V₄TaC₅ (I4/m, tetragonal) was studied in MS0 (remark: doubtful: it includes the strain energy of another functional's geometry), where its E_form equals -0.40 eV/atom.
Within rVV10, SrPbGe2O6 (Fm-3m) is found to have an E_form of -1.93 eV/atom.